DFT results

r2SCAN predicts that dilute-limit Hg incorporation in hexagonal Nb5N6 (#193) has an E_sol(Hg) of 4.41 eV, an E_sol(Hg) at the solubility limit of 4.41 eV and a ΔV_rel(Hg) of 6.0 Å3.
r2SCAN predicts that dilute-limit Hg incorporation in orthorhombic PtSi2 (#58) has an E_sol(Hg) of 1.59 eV, an E_sol(Hg) at the solubility limit of 1.59 eV and a ΔV_rel(Hg) of 9.2 Å3.
r2SCAN predicts that dilute-limit Hg incorporation in cubic TaRu3 (#221) has an E_sol(Hg) of 0.77 eV, an E_sol(Hg) at the solubility limit of 0.77 eV and a ΔV_rel(Hg) of 4.9 Å3.
r2SCAN predicts that dilute-limit Hg incorporation in tetragonal MnCo8 (#139) has an E_sol(Hg) of 1.39 eV, an E_sol(Hg) at the solubility limit of 1.39 eV and a ΔV_rel(Hg) of 6.1 Å3.